DFT results

PET-OMat-S (machine-learned potential) predicts that a Sb atom occupying a Bi lattice site in Ga3Bi (No. 194) (substituted fraction x = 1/6) has an energy of substitution of -0.2 eV.
GGA-PBEsol gives a Ge atom occupying a N lattice site in LiCa2NSe (No. 123) (substituted fraction x = 1/8) (remark: doubtful) an energy of substitution of 4.1 eV.
MACE-MPA-0+D3(BJ) (machine-learned potential) gives Bi substituting for Ti in TiSe2O6 (R3) (1 in 4) an energy of substitution of 4.5 eV.
GGA-PBEsol gives Li substituting for Pt in Cs3PtH5 (P4/mbm) (1 in 4) an energy of substitution of 3.2 eV.
r²SCAN gives a Si atom occupying a B lattice site (next to 2 N) in B5N2P2As (No. 119) (substituted fraction x = 1/25) an energy of substitution of 1.5 eV.
r2SCAN+D3(BJ) gives a Ga atom occupying a Si lattice site (site 2 of 4) in HfTi4Mo3Si8 (No. 25) (substituted fraction x = 1/16) (remark: doubtful: it includes the strain energy of another functional's geometry) an energy of substitution of 0.0 eV.
LDA gives a Cd atom occupying an In lattice site (site 3 of 3) in In6NPAs4 (No. 5) (substituted fraction x = 1/24) (remark: doubtful: it includes the strain energy of another functional's geometry) an energy of substitution of 0.8 eV.
BEEF-vdW gives a vanadium atom occupying a Nb lattice site (next to 12 Co, 1 Nb and 3 W) in TaNb2WCo8 (No. 156) (substituted fraction x = 1/6) (remark: doubtful: it includes the strain energy of another functional's geometry) an energy of substitution of 0.4 eV.
HSE06 predicts that an As atom occupying an Ir lattice site in Cu3Au-type TiIr3 (substituted fraction x = 1/24) has an energy of substitution of -0.1 eV.
r2SCAN+SOC gives a Zr atom occupying a La lattice site in La2Cu2O5 (No. 84) (substituted fraction x = 1/8) (remark: doubtful: it includes the strain energy of another functional's geometry) an energy of substitution of 0.0 eV.
vdW-DF-cx gives an Au atom occupying a Cu lattice site in TiAgCu4 (No. 216) (substituted fraction x = 1/16) (remark: doubtful: it includes the strain energy of another functional's geometry) an energy of substitution of 0.1 eV.
r²SCAN predicts that a Ga atom occupying a Cd lattice site (site 4 of 4) in Cd4HgSeTe4 (No. 1) (substituted fraction x = 1/12) has an energy of substitution of 1.1 eV.
GGA-PBEsol predicts that In substituting for Mg in MgGa2 (I4/mmm) (1 in 9) has an energy of substitution of 0.4 eV.
LDA predicts that a B atom occupying a Sb lattice site in tellurantimony (Sb2Te3) (substituted fraction x = 1/14) (remark: doubtful: it includes the strain energy of another functional's geometry) has an energy of substitution of 2.2 eV.
GGA-PBEsol predicts that an In atom occupying a Ca lattice site (site 3 of 3) in Ca5ZnO6 (No. 12) (substituted fraction x = 1/20) has an energy of substitution of 4.7 eV.
LDA gives an In atom occupying a Sn lattice site (next to 2 Si and 2 Sn) in ordered Sn0.25Ge0.1875Si0.5625 (No. 6) (substituted fraction x = 1/8) (remark: doubtful: it includes the strain energy of another functional's geometry) an energy of substitution of 0.4 eV.
r2SCAN+rVV10 predicts that a Rb atom occupying a Cs lattice site in Cs2Sb2Al2O7 (No. 164) (substituted fraction x = 1/6) has an energy of substitution of 0.0 eV.
PET-OMat-S (machine-learned potential) predicts that a Cu atom occupying a Ni lattice site (site 2 of 2) in TiWNi2Si2 (No. 11) (substituted fraction x = 1/8) has an energy of substitution of 1.0 eV.
GGA-PBEsol predicts that an Y atom occupying a Ca lattice site in Ca2MnNi4Ge3 (No. 21) (substituted fraction x = 1/6) (remark: not the ground state) has an energy of substitution of -0.9 eV.
LDA gives an As atom occupying a S lattice site (site 3 of 5) in Hf3S5Te (No. 156) (substituted fraction x = 1/20) (remark: doubtful: it includes the strain energy of another functional's geometry) an energy of substitution of 2.6 eV.
r2SCAN+rVV10 gives a B atom occupying a C lattice site (site 1 of 3) in ZrTi5C6 (No. 164) (substituted fraction x = 1/24) an energy of substitution of 1.4 eV.
MACE-MPA-0 (machine-learned potential) gives an Y atom occupying a La lattice site (13-fold site) in La3Zn2 (No. 139) (substituted fraction x = 1/15) an energy of substitution of 0.0 eV.
HSE06 predicts that an Au atom occupying a Pt lattice site (site 1 of 5) in Pt7Ag5 (No. 25) (substituted fraction x = 1/21) has an energy of substitution of 0.0 eV.
r2SCAN+SOC predicts that Cd substituting for In in Y2IrIn (P4/mmm) (1 in 8) (remark: doubtful: it includes the strain energy of another functional's geometry) has an energy of substitution of 0.4 eV.